DFT results

Compound, Symmetry, Case, Functional, Elastic modulus C33 [GPa], Elastic modulus C44 [GPa], Poisson's ratio (Hill), Polycrystalline longitudinal elastic wave velocity vl [km s⁻¹], S-wave velocity of the polycrystalline material [km s⁻¹], Debye temperature from elastic constants [K]
Sr2PdCd, P4/mmm, -, vdW-DF2, 44.16, 13.30, 0.293, 3.073, 1.663, 175.2
Cs2AlF6, P-3m1, at 15 GPa, r²SCAN, 122.9, 36.90, 0.386, 4.890, 2.105, 298.6
Ru2Pt7, #162, -, PBEsol, 482.2, 106.8, 0.340, 4.739, 2.332, 318.6
RuPt3Al4, #123, -, r²SCAN, 240.7, 102.2, 0.338, 5.169, 2.559, 354.7
Nb3Mo3SnGe, #146, -, r²SCAN, 331.5, 118.7, 0.282, 6.116, 3.372, 437.5
TaCo4Si5, P4/mmm, -, PBEsol, 321.4, 67.72, 0.401, 5.953, 2.417, 362.8
RbNiO6I, #149, at the lattice parameters of KNiO6I, LDA+U, 92.56, 34.52, 0.329, 5.355, 2.705, 376.1
Rh2In2Sn, #164, -, r²SCAN, 221.7, 55.81, 0.321, 4.660, 2.393, 298.4